Computed values

anatase TiO2 with 1 La for Ti and 1 V for Ti in 16 formula units, lowest arrangement found, stress-free | r²SCAN+rVV10 (remark: this method missed its lab check; the rutile cell is partly reconstructed; the rutile cell can't hold a distortion that may lower it; these methods wrongly put other TiO2 phases below rutile) | energy relative to the rutile phase -2.6 meV per formula unit